Q: What does DFT-HSE06 give for Sn$_2$Nb$_2$O$_7$ [Pbcn]?
A: The formation energy per atom is -2.20 eV per atom.

Q: What does r2SCAN+rVV10 give for the (001) surface of Ta5S2 [I4/mmm]?
A: The surface energy σ is 0.38 J/m2.

Task: estimate the r2SCAN+U result for NiGeTeO$_6$ [P312].
Answer: cell volume per atom 10.6 A^3/atom

Q: What does r2SCANh give for TlAg$_{31}$S$_{16}$ [Imm2]?
A: The crystal density is 6.73 g/cm3 and the energy above the lowest-energy combination of other phases is 21 meV/atom.

Task: estimate the DFT-HSE06 result for K2NiF4-type CaNdAlO$_4$ [I4mm].
Answer: cell volume per atom 11.7 A^3/atom

Q: What does DFT-HSE06 give for Re$_2$Se$_3$S [P$\bar{1}$]?
A: The calculated electronic band gap is 1.86 eV.

Task: estimate the r2SCAN+rVV10 result for Ti$_3$ON$_3$ [Pm$\bar{3}$m] (remark: the magnetic order is undecided).
Answer: magnetic moment 0.00 μB per atom

Q: What does DFT-r2SCAN give for CoCr$_2$O$_6$ [P4$_2$/mnm]?
A: The highest magnetic moment on any atom is 1.69 μ_B, the J$_s$ is 0.43 T, the magnitude of the spin polarization at the Fermi level is 100 % and the energy gain of the FM state over the most stable alternative spin configuration is 94 meV per magnetic atom.